Calculated properties

According to HSE06, P on Si's site next to Si on Hf's site in HfSiO4 (space group I41/amd) (charge 0, spin 1/2, about C1 symmetry, nucleus: P with 4 O at 1.50 to 1.57 Å, part of the defect, 3.39 Å from the atom with the most spin) (remark: the isotropic part lacks core polarization) has an isotropic ³¹P hyperfine coupling a of -0.07 MHz and an axial ³¹P hyperfine coupling b (A∥ = a + 2b) of 1.91 MHz.

According to r²SCAN+rVV10 on rescaled rev-vdW-DF2 geometries, oxygen outdiffusion at the platinum (111) surface (O coverage 10.6 atoms/nm² (5 per cell), most weakly bound atom moving from its most stable subsurface site (depth ≤ 2.15 Å) to its most stable surface site, the rest staying adsorbed) (remark: not checked against measurements; the layer reconstructs the surface, and other reconstructions may be lower) has an overall barrier (without zero-point energy) of 1.06 eV.

According to r²SCAN+rVV10//rev-vdW-DF2, the reaction HI* → H* + I* on Rh(111) precovered with 1.9 (Cp) per nm² (A = 1.57 nm²) (remark: the same calculation in rev-vdW-DF2 missed its lab check on clean surfaces' barriers; any barrier to entering the layer is left out; the saddle is mainly another motion than the bond's breaking; the slab's lower magnetic state isn't used) has an energy of the transition state relative to the gas-phase reactant of -0.71 eV.

According to rev-vdW-DF2, the band of the O-H stretch of hydrogen-bonded OH bonded to Si (the 2nd highest in wavenumber of 3 such; one mode per cell) at the reacting site after the step O-H* + SiMe3(OMe) → O-SiMe2(OMe)* + CH4 on amorphous SiO2 with 4.1 OH per nm² (1.5 nm² cell) (remark: one small patch, and a learned potential made the glass; the product may have lower forms) has a mean length of the stretching bonds of 0.995 Å.